DFT results

We ran ωB97X-D3(BJ) on the gas-phase insertion transition state [SiCl$_4$···GeH$_2$]‡ leading to GeH$_2$ClSiCl$_3$ (singlet path) and found that its bond-breaking Si···Cl distance is 2.13 angstrom, its MBO of the breaking Si–Cl bond is 0.96, its length of the forming Si–Ge bond is 2.70 angstrom, its Mayer bond index for the forming Si-Ge bond is 0.49, its length of the forming Ge–Cl bond is 2.51 angstrom and its Mayer bond index for the forming Ge-Cl bond is 0.40. We ran r²SCAN ΔSCF on aluminum incorporated on the silicon sublattice next to phosphorus incorporated on the silicon sublattice (AlSi–PSi) in 4H-carborundum (4H polytype, charge 0, on the Si site with 4 C at 1.88 to 1.89 Å, atom: Al with 4 C at 1.96 to 2.01 Å, part of the defect) (remark: such values missed their lab check, which had only other elements) and found that its Al 2p binding energy minus that of aluminum substituting for silicon in charge state -1 is 0.51 eV, its initial-state component of the Al 2p XPS chemical shift, referenced to aluminum substituting for silicon in the -1 charge state is 0.52 eV and its final-state contribution to the Al 2p core-level shift relative to Al on the Si site in charge state -1 is -0.01 eV. We ran hybrid DFT (HSE06) on a vacancy on the C site near the Al$_2$O$_3$-on-4H-SiC(0001) interface (4.0 Å into the 4H-SiC from interface 1, the Si face, (0001), of 4H-SiC against Al2O3, at a site bonded to 4 Si, Fermi level at the VBM of 4H-SiC, against graphite) (remark: one site in one model; not checked against measurements) and found that its formation energy (q = +2) is 1.62 eV, its formation energy (q = +1) is 3.13 eV, its formation energy (q = 0) is 4.71 eV, its formation energy (q = -1) is 7.49 eV and its formation energy (q = -2) is 10.30 eV. When oxygen vacancy near the HfO$_2$/Si(001) interface (6.5 Å into the amorphous HfO2 from interface 1, the upper (001) face of Si against HfO2, total charge +1, reaction: H in the O vacancy → the vacancy + H on a nearby anion) is calculated with DFT (r2SCAN) (remark: one path at one site in one model; only H's modes are counted; not checked against measurements), the zero-point energy of the transition state minus that of the reactant state, with hydrogen is -0.059 eV, the zero-point energy correction to the forward activation energy, with deuterium is -0.041 eV, the zero-point shift of the backward barrier, protium is -0.125 eV, the zero-point vibrational energy correction to the reverse activation barrier, deuterium isotope is -0.089 eV, the ZPE correction to the reaction energy (H) is 0.067 eV and the change in reaction energy due to zero-point energy, deuterated is 0.047 eV. When the aqueous cleavage of the Si-C bond of the corner unit SiH-CH$_2$ of the Si$_4$(CH$_2$)$_6$ cage, H-terminated at its other corners (cluster model of SiC), by OH⁻ (3 further explicit waters, etchant at 1 mol/L, direct path with no adduct) is calculated with ωB97M-V/C-PCM//B3LYP-D4 (remark: this method missed its lab check), the ΔG‡(25 °C, largest rise from reactants or any earlier minimum) is 134.9 kJ/mol and the log10 of the reaction rate per bond in 1/s from the Eyring equation at 25 °C with 1 M etchant is -10.8. We ran HISS on vacant O site near the boundary between Al$_2$SiO$_5$ and GaN(0001) (2.5 Å into the amorphous Al2SiO5 from interface 2, the N face, (000-1), of GaN against Al2SiO5, at a site bonded to 1 Al + 1 Si) (remark: one site in one model; a metastable level in HSE06; a nearby site is lower; a lower state of another sort isn't counted; not converged with the cell's size; a lower structure may be missing; the same calculation in HSE06 missed its lab check) and found that its +2/+1 CTL relative to the GaN VBM is 2.82 eV. When H$_3$O⁺-mediated In–P bond hydrolysis in In(OH)$_2$(H$_2$O)–PH$_2$ (InP cluster model) in aqueous solution (1 further explicit water, etchant at 1 mol/L, hydrolysis) is calculated with LC-ωPBE-D3(BJ)/SMD//B3LYP-D4 (remark: this method missed its lab check; the change with temperature is unreliable; the metal has fewer neighbors than in many solids, so may react far more easily than its film; the metal may hold too few waters; with so few waters the barrier may be far off; ωB97M-V's barriers on metals are below measured ones), the log10 of the reaction rate per bond in 1/s from the Eyring equation at 80 °C with 1 M etchant is -1.4 and the log10 of the reaction rate per bond in 1/s from the Eyring equation at 160 °C with 1 M etchant is 0.8. When a single Zn adatom at a type-A step edge (square microfacet) of Rh(111) is calculated with DFT (PBEsol) (remark: the same calculation in r2SCAN+rVV10 missed its lab check on barriers), the hopping activation energy on the upper side of the step, on the terrace is 0.112 eV, the hopping activation energy along the base of the step is 0.477 eV, the E$_{hop}$ for descent over the step (from the upper edge) is 0.287 eV, the Schwoebel barrier for hopping over the step edge (descent saddle less terrace saddle) is 0.208 eV, the step-down diffusion barrier via atomic exchange, relative to the upper-edge site is 0.805 eV and the Ehrlich–Schwoebel barrier for exchange (step-descent saddle energy minus terrace saddle energy) is 0.725 eV. When tungsten(IV) selenide (WSe$_2$) (P6$_3$/mmc, hexagonal) (2H polytype, in shear on (10-10) along [-12-10], other stresses relaxed) is calculated with HSE06 on r²SCAN+rVV10 geometries (remark: on a coarse k-mesh that may miss the band edges), the band gap at the r2SCAN+rVV10 ideal strength is 1.28 eV. When a Ga atom (bonded to 4 O; to 5 O without the defect; 2.47 Å from the defect) at interstitial H (charge -1; as a hydroxyl; nearest metals Ga at 2.4 Å, Ga at 2.5 Å, Ga at 2.5 Å, In at 2.9 Å and Ga at 3.2 Å) in a-InGaO (In:Ga = 1:2) is calculated with HSE06 on r²SCAN geometries (remark: such values missed their lab check; a learned potential made the glass; metals trap two of the electrons, and in HSE06 such forms are almost never as stable as charge +1; the sign means little, as η is near 1), the ⁷¹Ga C_Q is 17.0 MHz. We ran DFT (r2SCAN) on carbon incorporated on the tantalum sublattice (CTa) in orthorhombic strontium bismuth tantalum oxide (Cmc2$_1$, orthorhombic) and found that its d$_{min}$(C–O), q = +3 is 1.29 angstrom, its C dopant offset from the lattice site at q = +3 is 1.19 angstrom, its d$_{min}$(C–O), q = -1 is 1.26 angstrom and its C dopant offset from the lattice site at q = -1 is 1.24 angstrom. We ran harmonic transition-state theory on rev-vdW-DF2 on Mo(CH$_2$CHCH$_2$)$_4$* + H* → Mo(CH$_2$CHCH$_2$)$_3$* + CH$_3$CHCH$_2$* over Mo(110) at an H precoverage of 11.4 per nm² (1.75 nm² cell) (remark: this method missed its lab check on clean surfaces' barriers; the barrier may be too high, as the path starts above the reactants' lowest state; an earlier saddle may be higher; may be too fast, as any rise to the separated fragments isn't counted) and found that its log10 k$_{fwd}$ (s⁻¹ per site, unit coverages) at 200 °C is -10.8, its log10 k$_{fwd}$ (s⁻¹ per site, unit coverages) at 300 °C is -6.5 and its log10 k$_{fwd}$ (s⁻¹ per site, unit coverages) at 400 °C is -3.5.